DFT results

HSE06 run on baddeleyite-type HfO2, La_Hf–Cu_i complex, charge -1, spin 1/2, about C1 symmetry, nucleus: Cu with 3 O at 1.94 to 2.23 Å and 4 Hf at 2.59 to 2.77 Å, part of the defect and with the most spin (remark: not checked against measurements; this charge is never the stable one) finished: quadrupole coupling eQVzz/h of ⁶³Cu = -53.6 MHz, field-gradient asymmetry η = 0.25
DD-PBE0 on HSE06 geometries run on rutile SnO2, Zn_Sn, charge +2, spin 2, about C2v symmetry, nucleus: O with 2 Sn at 2.16 Å and 1 Zn at 2.33 Å, with the most spin, mean of 2 alike (remark: a lower, rearranged state exists) finished: isotropic ¹⁷O hyperfine coupling a = -12.2 MHz, axial ¹⁷O hyperfine coupling b (A∥ = a + 2b) = -33.8 MHz, quadrupole coupling eQVzz/h of ¹⁷O = -14.3 MHz, net spin on the atom (in its Voronoi cell) = 0.934 electrons
r2SCAN ΔSCF on r2SCAN+rVV10 geometries run on zinc-blende ZnS(110), with one H2S for each top Zn, a third of them split into SH and H, Hf atom (in Cl4Hf; bonded to 4 Cl, and to 2 S of the surface) of reacted HfCl4 (turned into Cl4H2HfS (with H2S from the slab, on S and Zn)), coverage 0.82 per nm² (remark: not checked against measurements; the surface is metastable, as it has a lower form; other products may be lower; less sure for a transition metal in a compound) finished: initial-state part of the Hf 4f7/2 shift (relative to Hf bonded to 4 Cl in gaseous HfCl4) = -0.66 eV
ωB97M-V/SMD//B3LYP-D4 run on second intermediate in the aqueous cleavage of the Si-Si bond of Si(OH)F-Si on an edge of a ten-atom cage cut from silicon and capped with H, as on a (100) face (a cluster model of silicon) by water (helped by NH3), 3 further explicit waters, etchant at 1 mol/L, associative path; at this point: with the bond broken and a new group on the center finished: intrinsic atomic orbital charge on the central Si = 1.59 e, intrinsic atomic orbital charge on the leaving Si = -0.41 e
r2SCAN ΔSCF on r2SCAN+rVV10 geometries run on amorphous InGaZnO4 with 6.9 OH groups/nm², C atom (bonded to 3 H and N; C-N 1.48 Å; one of 2 alike) of intact adsorbed Hf(NEtMe)4, θ = 0.43 nm⁻² (remark: not checked against measurements; one small patch, and a learned potential made the glass; the surface is metastable, as it has a lower form; at best metastable, as a reacted form is lower) finished: core-level C 1s binding-energy shift (relative to C bonded to 3 H and N in gaseous Hf(NEtMe)4, a mean over 4 such atoms) = -0.31 eV, initial-state part of the C 1s shift (relative to C bonded to 3 H and N in gaseous Hf(NEtMe)4, a mean over 4 such atoms) = 0.61 eV, final-state (screening) part of the C 1s shift (relative to C bonded to 3 H and N in gaseous Hf(NEtMe)4, a mean over 4 such atoms) = -0.92 eV
HSE06 (partly with r2SCAN force constants) + T-matrix and Boltzmann transport run on wurtzite AlN in P63mc, C on N's site, charge +5, C relaxed off the site, like an interstitial beside a vacancy, no free-carrier scattering, 1e20 defects/cm³ (remark: the same calculation in r2SCAN missed its lab check on dopants that give free carriers; the defect's scattering is probably a little low; the force constants are rough) finished: mean phonon-defect scattering rate (2 THz) = 3.0 ns⁻¹, mean phonon-defect scattering rate (3 THz) = 18 ns⁻¹, mean phonon-defect scattering rate (4 THz) = 77 ns⁻¹, mean phonon-defect scattering rate (6 THz) = 420 ns⁻¹, mean phonon-defect scattering rate (8 THz) = 290 ns⁻¹, mean phonon-defect scattering rate (12 THz) = 270 ns⁻¹
rev-vdW-DF2 run on COOH on Ru(0001) with 1.9 preadsorbed MeCp ligands per nm², surface cell area 1.59 nm² (remark: this method missed its lab check on clean surfaces; the clean surface's cell may differ in width) finished: change in adsorption energy from the clean surface (positive if weaker) = -0.16 eV
HSE06 run on C in Fd-3m, Be on C's site next to a vacancy of C, charge +1, spin 1/2, about Cs symmetry, nucleus: C with 4 C at 1.54 to 1.56 Å, 2.43 Å from the atom with the most spin, mean of 2 alike (remark: may not be the lowest state of this charge) finished: isotropic ¹³C hyperfine coupling a = 14.4 MHz, axial ¹³C hyperfine coupling b (A∥ = a + 2b) = 2.82 MHz, net spin on the atom (in its Voronoi cell) = 0.021 electrons, net s spin on the atom (in its PAW sphere) = 0.002 electrons, net p spin on the atom (in its PAW sphere) = 0.014 electrons
r2SCAN run on zinc-blende InP, O_P–O_P complex, charge +2, C2v symmetry, atom: one of the defect's two O, with 3 In as neighbours (remark: the structure may be metastable in r2SCAN) finished: single-atom (Einstein) wavenumber (stiffest axis, with all other atoms held) = 390 cm-1, single-atom (Einstein) wavenumber (middle axis, with all other atoms held) = 374 cm-1, single-atom (Einstein) wavenumber (softest axis, with all other atoms held) = 219 cm-1
LC-ωPBE-D3(BJ)/SMD//B3LYP-D4 run on wet chemical oxidation of the In-P bond in InP (cluster model In(OH)2(H2O)-PH2) by aqueous H2O2, additional explicit waters: none, etchant: 1 mol/L, oxidation mechanism: stepwise (remark: this method missed its lab check; includes the metal's uptake of water; the metal may hold too few waters) finished: Gibbs energy of the product complex relative to the separated reactants (25 °C) = -324.7 kJ/mol
r2SCAN run on amorphous In-Ga-Zn oxide (In:Ga:Zn = 1:3:2), O atom (of a hydroxyl; neighbours Ga at 2.00 Å (which has 5 O), In at 2.38 Å (6 O); H at 0.966 Å; 0.97 Å from the defect) at interstitial H (charge -1; as a hydroxyl; nearest metals Ga at 2.4 Å, Ga at 2.7 Å, Ga at 2.7 Å, In at 2.7 Å and In at 2.8 Å) (remark: not checked against measurements; a learned potential made the glass; metals trap two of the electrons, and in HSE06 such forms are almost never as stable as charge +1; without the cell's charged background, about 0.2 eV higher per unit of positive charge; with the core hole its sign may differ) finished: initial-state O 1s binding-energy shift (relative to its element's mean in the defect-free film) = -0.02 eV, initial-state O 1s binding-energy shift (relative to the same atom without the defect) = 0.03 eV
PBEsol on r2SCAN geometries run on ZrSi2 in No. 63, Be_Si, energetically preferred site among the inequivalent ones (remark: not checked against measurements) finished: solution energy (against bulk Be and bulk Si) = 0.21 eV
HSE06-D3(BJ)//r2SCAN+rVV10 run on Br-terminated Ge(111) (one Br per surface Ge atom), etch step (*Ge)2GeBr2 + HBr(g) → (*Ge)GeBr3 + *GeH (HBr breaking the Ge-Ge back bond; once the site has reacted with 1 HBr), 1.25 nm² surface cell (remark: includes the strain of a crowded layer; its k-points omit Γ, so the gap may be too wide) finished: computed gap of the thin slab with its surface states (before the step) = 1.69 eV, highest occupied level of the slab (before the step, relative to vacuum) = -6.08 eV, lowest unoccupied level of the slab (before the step, relative to vacuum) = -4.39 eV
HSE06 run on monoclinic HfO2, space group P21/c, doped with holmium (18.8% of cation sites) and containing 4.69% compensating oxygen vacancies, fully relaxed Hf26Ho6O61 supercell, one special quasi-random structure (remark: not checked against measurements) finished: mean optical permittivity = 4.11
transition-state theory on r2SCAN+rVV10 with PBEsol's prefactor run on individual Nb atom on the (111) surface of Pd (remark: this method missed its lab check on barriers; the slab's magnetism may be an artefact; only a scale, as the barrier is under 3 kT) finished: rate per path of hopping in the easiest direction (100 °C) = 2.7e+11 s⁻¹, rate per path of hopping in the easiest direction (250 °C) = 5.7e+11 s⁻¹, rate per path of hopping in the easiest direction (400 °C) = 8.8e+11 s⁻¹
r2SCAN-D4//ωB97X-D3(BJ) run on gas-phase dissociative electron attachment e⁻ + WCl5(OtBu) → WCl5⁻ + OtBu (remark: not checked against measurements) finished: thermochemical threshold energy at 0 K = 0.01 eV